Simulation summary

formula & case & theory & remark & combined adsorption energy of the two reactant molecules before reaction (negative = exothermic) [eV] & E$_{rxn}$, isolated reactants to isolated products [eV] & most favorable ΔE$_r$ among the sites examined, with reactants and products both at infinite separation [eV] & energy change from the separated reactants to the products as adsorbed, desorption not included [eV] \\
\hline
amorphous SiO$_2$ (4.1 OH/nm²) & etch step (*O)3Si(OH) + HF(g) + MeOH(g) → (*O)3SiF + CH3OH(g) + H2O(g) (HF replacing OH, with MeOH as the proton's relay), Si site with initial Si–O bond lengths of 1.59, 1.61, 1.64 and 1.65 Å, cell area 1.45 nm² & RPBE//r²SCAN+rVV10 & not checked against measurements; one patch of a glass that a learned potential made; one site of one small amorphous model; the surface is metastable, as it has a lower form & -0.81 & -0.19 & -0.33 & -0.25 \\